Relaxed structures from a DFT study of one Se atom on free-standing pristine monolayer 1H-MoS2

They can include metastable forms, forms that only their symmetry keeps from distorting, and reference structures, such as a clean host or a free molecule. Many lattices were held, and may come from another functional. Learned potentials proposed many of the starting structures, and made any amorphous part.

A sheet (27 Mo, 54 S and 1 Se atoms), relaxed in r2SCAN+rVV10:
82
Lattice="14.2902 8.2505 0 -14.2902 8.2505 0 0 0 17" pbc="T T F"
S -1.57 0.906 5.942
S -6.334 3.656 5.924
S -3.16 3.667 5.914
S 0.021 3.667 5.914
S 3.195 3.657 5.924
S -11.096 6.406 5.926
S -7.921 6.406 5.925
S -4.746 6.41 5.924
S -1.57 6.406 5.926
S 1.608 6.41 5.924
S 4.783 6.406 5.924
S 7.957 6.406 5.926
S -12.672 9.153 5.914
S -9.504 9.155 5.924
S -6.333 9.156 5.925
S -3.157 9.155 5.924
S 0.018 9.155 5.924
S 3.194 9.156 5.925
S 6.366 9.155 5.924
S 9.533 9.152 5.914
S -7.92 11.907 5.925
S -4.748 11.903 5.923
S -1.57 11.905 5.924
S 1.609 11.903 5.924
S 4.781 11.906 5.924
S -3.167 14.648 5.913
S 0.028 14.648 5.913
Mo -3.184 1.837 7.472
Mo 0.045 1.838 7.472
Mo -7.922 4.573 7.484
Mo -4.744 4.576 7.482
Mo -1.569 4.568 7.482
Mo 1.605 4.576 7.482
Mo 4.783 4.573 7.484
Mo -12.688 7.325 7.481
Mo -9.508 7.323 7.485
Mo -6.334 7.323 7.484
Mo -3.158 7.323 7.484
Mo 0.019 7.323 7.484
Mo 3.195 7.323 7.484
Mo 6.369 7.323 7.484
Mo 9.549 7.325 7.481
Mo -11.093 10.07 7.482
Mo -7.92 10.074 7.484
Mo -4.745 10.072 7.484
Mo -1.57 10.072 7.484
Mo 1.606 10.071 7.484
Mo 4.781 10.073 7.484
Mo 7.955 10.069 7.482
Mo -6.333 12.822 7.484
Mo -3.162 12.822 7.481
Mo 0.022 12.822 7.481
Mo 3.194 12.822 7.484
Mo -1.57 15.541 7.47
S -6.333 3.655 9.041
S -3.162 3.655 9.042
S 0.023 3.655 9.042
S 3.194 3.656 9.042
S -11.1 6.408 9.043
S -7.921 6.406 9.044
S -4.746 6.407 9.043
S -1.57 6.402 9.043
S 1.607 6.408 9.044
S 4.783 6.406 9.045
S 7.961 6.408 9.042
S -12.682 9.161 9.042
S -9.507 9.156 9.044
S -6.333 9.156 9.044
S -3.157 9.156 9.044
S 0.018 9.156 9.044
S 3.194 9.156 9.044
S 6.368 9.156 9.043
S 9.543 9.16 9.042
S 12.72 9.155 9.002
S -7.92 11.907 9.045
S -4.746 11.905 9.043
S -1.57 11.906 9.041
S 1.607 11.904 9.043
S 4.781 11.907 9.044
S -3.154 14.652 9.041
S 0.015 14.652 9.041
Se -1.573 0.907 11.087

A sheet (27 Mo, 54 S and 1 Se atoms), relaxed in r2SCAN+rVV10:
82
Lattice="14.2902 8.2505 0 -14.2902 8.2505 0 0 0 17" pbc="T T F"
S -6.383 3.693 6.333
S 6.33 3.655 6.319
S -4.784 6.403 6.336
S 4.734 6.423 6.318
S 7.923 6.422 6.279
S 11.124 6.423 6.326
S -6.361 9.139 6.318
S -3.173 9.125 6.299
S 0.006 9.127 6.332
S 3.153 9.157 6.336
S 6.316 9.192 6.299
S 9.503 9.178 6.304
S -4.767 11.902 6.279
S -1.59 11.892 6.304
S -1.568 0.919 6.439
S -3.166 3.672 6.368
S 1.573 6.344 6.404
S -8.01 6.442 6.405
S -1.58 6.367 6.369
S 1.597 11.924 6.369
S 4.723 11.95 6.369
S 0.012 14.684 6.439
S 0.013 3.592 6.504
S 3.151 3.599 6.511
S -11.173 6.467 6.505
S -9.598 9.18 6.511
S 1.621 0.936 6.806
Mo 7.943 4.587 7.842
Mo 6.342 7.351 7.85
Mo -4.785 4.58 7.901
Mo 4.794 4.635 7.912
Mo -6.354 7.326 7.909
Mo -3.186 7.315 7.89
Mo -0.012 7.318 7.924
Mo 3.167 7.335 7.909
Mo 9.497 7.329 7.854
Mo -7.88 10.085 7.912
Mo -4.754 10.068 7.85
Mo -1.601 10.053 7.864
Mo 1.573 10.067 7.902
Mo 4.742 10.085 7.891
Mo 7.905 10.089 7.864
Mo 11.045 10.078 7.908
Mo -3.195 12.811 7.854
Mo -0.041 12.778 7.908
Mo 6.331 12.831 7.925
Mo -1.603 4.574 7.975
Mo 1.585 4.577 8.047
Mo -9.534 7.335 8.048
Mo 12.649 7.303 7.96
Mo 3.159 12.827 7.976
Mo -0.125 1.815 8.147
Mo 1.509 15.486 8.147
Mo 3.3 1.906 8.245
S 6.411 3.702 9.444
S 7.922 6.416 9.404
S 11.028 6.368 9.446
S 9.447 9.145 9.433
S -3.185 9.157 9.427
S 6.338 9.165 9.427
S -4.774 11.904 9.404
S -1.648 11.86 9.434
S -3.236 3.659 9.485
S -7.897 6.385 9.519
S -4.768 6.409 9.46
S -1.617 6.435 9.489
S 1.581 6.47 9.518
S 4.795 6.476 9.452
S -6.285 9.166 9.453
S -0.026 9.165 9.455
S 3.166 9.167 9.46
S 1.55 11.869 9.486
S 4.764 11.884 9.49
S 7.924 11.897 9.455
S -0.047 3.705 9.612
S 3.297 3.879 9.583
S 12.465 9.127 9.552
S -9.283 9.167 9.583
S -0.155 14.483 9.552
S 3.185 14.608 9.613
Se 0.854 0.494 10.18
S 2.625 1.515 10.721

A sheet (27 Mo, 54 S and 1 Se atoms), relaxed in r2SCAN+rVV10:
82
Lattice="14.2902 8.2505 0 -14.2902 8.2505 0 0 0 17" pbc="T T F"
S 1.587 0.917 5.942
S -6.355 3.668 5.858
S -3.179 3.668 5.861
S -0.006 3.679 5.861
S 3.179 3.679 5.859
S 6.353 3.668 5.86
S -7.944 6.419 5.864
S -4.767 6.418 5.857
S -1.592 6.421 5.857
S 1.586 6.413 5.864
S 4.765 6.422 5.856
S 7.941 6.418 5.857
S 11.118 6.419 5.866
S -9.515 9.164 5.86
S -6.347 9.166 5.856
S -3.176 9.167 5.857
S -0.001 9.164 5.858
S 3.174 9.165 5.857
S 6.35 9.167 5.856
S 9.521 9.167 5.858
S 12.689 9.164 5.863
S -4.762 11.919 5.858
S -1.592 11.913 5.859
S 1.586 11.914 5.862
S 4.765 11.913 5.857
S -0.009 14.658 5.863
S 3.183 14.658 5.862
Mo -0.054 1.865 7.433
Mo 3.228 1.864 7.432
Mo -4.768 4.586 7.417
Mo -1.593 4.594 7.42
Mo 1.587 4.583 7.427
Mo 4.766 4.594 7.419
Mo 7.942 4.586 7.417
Mo -9.529 7.334 7.427
Mo -6.35 7.335 7.419
Mo -3.18 7.335 7.417
Mo -0.004 7.334 7.419
Mo 3.177 7.335 7.418
Mo 6.352 7.335 7.416
Mo 9.524 7.335 7.42
Mo 12.702 7.334 7.43
Mo -7.929 10.082 7.42
Mo -4.762 10.084 7.417
Mo -1.589 10.081 7.418
Mo 1.586 10.079 7.418
Mo 4.763 10.08 7.417
Mo 7.934 10.085 7.417
Mo 11.102 10.082 7.421
Mo -3.176 12.832 7.42
Mo -0.009 12.825 7.422
Mo 3.182 12.825 7.421
Mo 6.349 12.831 7.419
Mo 1.587 15.523 7.434
S -6.354 3.667 8.978
S -3.184 3.671 8.978
S -0.018 3.69 8.991
S 3.192 3.689 8.99
S 6.357 3.671 8.977
S -7.937 6.415 8.98
S -4.766 6.418 8.978
S -1.594 6.425 8.98
S 1.587 6.42 8.98
S 4.766 6.425 8.979
S 7.938 6.418 8.978
S 11.11 6.416 8.982
S -9.5 9.171 8.991
S -6.343 9.166 8.98
S -3.177 9.166 8.977
S -0.001 9.165 8.979
S 3.175 9.165 8.978
S 6.349 9.166 8.977
S 9.516 9.167 8.98
S 12.674 9.172 8.992
S -4.764 11.917 8.978
S -1.594 11.908 8.981
S 1.587 11.908 8.978
S 4.767 11.908 8.98
S -0.011 14.642 8.993
S 3.186 14.641 8.992
Se 1.588 0.918 9.086
S 1.593 0.926 11.144

A sheet (27 Mo, 54 S and 1 Se atoms), relaxed in r2SCAN+rVV10:
82
Lattice="14.2902 8.2505 0 -14.2902 8.2505 0 0 0 17" pbc="T T F"
S -12.439 9.054 6.815
S -6.299 3.64 6.942
S 3.194 3.651 6.945
S 0.008 3.838 6.934
S -10.923 6.318 6.872
S 7.86 6.339 6.926
S -7.838 6.377 6.933
S -4.7 6.399 6.939
S 4.734 6.394 6.938
S 1.602 6.475 6.939
S -1.556 6.657 6.86
S 9.282 9.036 6.869
S -9.434 9.115 6.929
S -6.302 9.14 6.932
S 6.279 9.12 6.928
S 12.362 9.092 6.857
S -3.161 9.233 6.933
S 3.172 9.182 6.928
S 0.035 9.267 6.929
S -7.943 11.868 6.938
S -4.774 11.906 6.933
S 1.635 11.947 6.938
S 4.832 11.88 6.935
S -1.571 11.955 6.938
S -3.259 14.617 6.909
S -3.042 3.63 7.01
S 0.057 14.659 6.961
Se 0.248 0.639 8.497
Mo -1.267 2.558 8.498
Mo -7.87 4.55 8.499
Mo -4.712 4.571 8.499
Mo 1.661 4.645 8.499
Mo 4.766 4.558 8.499
Mo -1.504 4.993 8.499
Mo -12.374 7.175 8.5
Mo -9.414 7.273 8.5
Mo -6.276 7.311 8.499
Mo 6.306 7.291 8.499
Mo 9.412 7.251 8.498
Mo 12.553 7.27 8.497
Mo -3.148 7.414 8.499
Mo 3.173 7.364 8.499
Mo 0.024 7.461 8.499
Mo 10.74 9.877 8.498
Mo -7.883 10.033 8.499
Mo 7.843 10.032 8.499
Mo -10.971 10.071 8.499
Mo -4.751 10.094 8.498
Mo -1.569 10.14 8.498
Mo 1.622 10.132 8.499
Mo 4.752 10.061 8.499
Mo -6.376 12.787 8.498
Mo -3.196 12.828 8.498
Mo 0.036 12.831 8.499
Mo 3.27 12.804 8.5
S -3.042 3.629 9.988
S 0.054 14.659 10.036
S -6.298 3.64 10.057
S 3.194 3.651 10.053
S 0.008 3.838 10.063
S -10.923 6.318 10.128
S 7.861 6.339 10.07
S -7.837 6.377 10.066
S -4.7 6.399 10.059
S 4.734 6.394 10.06
S 1.602 6.475 10.059
S -1.556 6.657 10.138
S 9.283 9.035 10.128
S -9.433 9.116 10.069
S -6.302 9.14 10.066
S 6.28 9.12 10.07
S 12.363 9.09 10.138
S -3.161 9.233 10.064
S 3.172 9.182 10.071
S 0.034 9.267 10.069
S -7.942 11.869 10.059
S -4.773 11.907 10.063
S 1.635 11.947 10.061
S 4.832 11.88 10.064
S -1.572 11.955 10.059
S -3.259 14.617 10.086
S -12.437 9.055 10.186

A sheet (27 Mo, 54 S and 1 Se atoms), relaxed in r2SCAN+rVV10:
82
Lattice="14.2902 8.2505 0 -14.2902 8.2505 0 0 0 17" pbc="T T F"
S 4.768 6.436 6.238
S -7.921 11.914 6.237
S -6.32 3.687 6.323
S 3.179 3.669 6.274
S -7.936 6.417 6.295
S -4.733 6.38 6.327
S 1.581 6.437 6.276
S 7.965 6.432 6.277
S -6.326 9.137 6.26
S -3.148 9.141 6.291
S -9.513 9.152 6.275
S 0.001 9.169 6.294
S 3.162 9.204 6.26
S 6.347 9.19 6.261
S -4.746 11.903 6.261
S -1.556 11.937 6.322
S 1.57 11.963 6.326
S 4.754 11.956 6.291
S -1.579 6.357 6.36
S 11.145 6.444 6.384
S -11.162 6.454 6.36
S 9.564 9.182 6.385
S 1.547 0.942 6.451
S -3.139 3.607 6.452
S 0 3.621 6.453
S -0.035 14.731 6.451
S -1.531 0.951 6.722
Mo 4.79 4.599 7.799
Mo 6.343 7.342 7.81
Mo 3.188 7.364 7.81
Mo -7.908 10.081 7.809
Mo -4.754 10.066 7.824
Mo 1.588 10.099 7.849
Mo 4.752 10.101 7.824
Mo -6.349 12.824 7.81
Mo -7.938 4.593 7.859
Mo -4.753 4.583 7.93
Mo 1.641 4.645 7.865
Mo -9.509 7.34 7.867
Mo -6.339 7.327 7.85
Mo -3.164 7.33 7.882
Mo 0.014 7.347 7.867
Mo 9.494 7.315 7.906
Mo -11.036 10.099 7.864
Mo -1.579 10.081 7.858
Mo 7.892 10.09 7.861
Mo -3.195 12.792 7.861
Mo 0.003 12.845 7.928
Mo 3.178 12.846 7.882
Mo -1.567 4.585 7.998
Mo -12.691 7.353 7.997
Mo 11.02 10.067 8.085
Mo -1.651 15.512 8.084
Mo 0.143 1.917 8.169
S 3.255 3.713 9.399
S -7.922 6.422 9.419
S -4.768 6.443 9.446
S 4.77 6.428 9.362
S 7.879 6.383 9.4
S 1.64 6.483 9.41
S -9.444 9.18 9.409
S -6.338 9.17 9.387
S -3.178 9.178 9.413
S 0.012 9.18 9.418
S 3.184 9.178 9.387
S 6.298 9.157 9.391
S -7.927 11.918 9.362
S -4.8 11.877 9.39
S -1.604 11.888 9.44
S 1.607 11.902 9.445
S 4.77 11.911 9.413
S 7.904 11.919 9.441
S 0.14 3.874 9.533
S -11.057 6.403 9.473
S -1.571 6.476 9.474
S 9.321 9.139 9.497
S -12.453 9.186 9.533
S -3.304 14.504 9.497
S -3.194 3.701 9.559
S 0.02 14.636 9.558
S 11.965 8.741 9.962
Se -0.623 1.474 10.763

A sheet (27 Mo, 54 S and 1 Se atoms), relaxed in r2SCAN+rVV10:
82
Lattice="14.2902 8.2505 0 -14.2902 8.2505 0 0 0 17" pbc="T T F"
S 12.249 8.905 6.594
S 0.014 3.92 6.925
S -7.849 6.337 6.933
S -11.02 6.363 6.927
S -4.718 6.375 6.949
S 4.696 6.386 6.949
S 7.831 6.356 6.932
S -1.587 6.527 6.928
S 1.575 6.675 6.869
S -9.31 9.028 6.868
S -12.477 9.054 6.925
S -6.288 9.113 6.938
S 6.284 9.129 6.938
S 9.375 9.088 6.938
S -3.173 9.195 6.938
S 3.159 9.249 6.939
S -0.026 9.286 6.934
S -8.001 11.876 6.948
S -4.832 11.88 6.938
S 4.788 11.907 6.938
S 7.96 11.867 6.941
S -1.622 11.962 6.941
S 1.574 11.977 6.949
S -3.321 14.577 6.938
S -3.14 3.614 6.978
S 3.035 3.587 7.016
S -0.027 14.726 6.978
Se -0.883 1.324 8.497
Mo 1.243 2.552 8.502
Mo -4.743 4.533 8.504
Mo 4.699 4.548 8.505
Mo -1.605 4.734 8.503
Mo 1.542 5 8.504
Mo -9.402 7.251 8.505
Mo -6.296 7.28 8.506
Mo 6.275 7.296 8.506
Mo 9.394 7.257 8.504
Mo 12.504 7.283 8.501
Mo -3.164 7.373 8.506
Mo 3.157 7.433 8.507
Mo -0.009 7.485 8.506
Mo -10.778 9.837 8.504
Mo 10.971 9.938 8.501
Mo -7.863 10.019 8.506
Mo 7.857 10.035 8.504
Mo -4.76 10.065 8.506
Mo -1.612 10.146 8.506
Mo 4.748 10.099 8.506
Mo 1.568 10.159 8.506
Mo -6.423 12.789 8.506
Mo -3.26 12.789 8.505
Mo 3.215 12.826 8.505
Mo 6.392 12.783 8.505
Mo -0.033 12.877 8.504
Mo 1.709 15.496 8.503
S -3.139 3.612 10.027
S 3.034 3.585 9.992
S -0.028 14.727 10.027
S 0.013 3.917 10.08
S -7.85 6.337 10.078
S -11.022 6.365 10.082
S -4.717 6.374 10.062
S 4.697 6.385 10.064
S 7.833 6.357 10.078
S -1.587 6.525 10.082
S 1.575 6.673 10.142
S -9.312 9.029 10.141
S -12.48 9.055 10.08
S -6.289 9.112 10.074
S 6.285 9.129 10.073
S 9.378 9.088 10.069
S -3.173 9.195 10.074
S 3.159 9.249 10.075
S -0.026 9.286 10.079
S -8.001 11.877 10.063
S -4.831 11.881 10.073
S 4.788 11.908 10.074
S 7.961 11.866 10.069
S -1.621 11.964 10.069
S 1.574 11.979 10.062
S -3.319 14.579 10.069
S 12.253 8.908 10.406
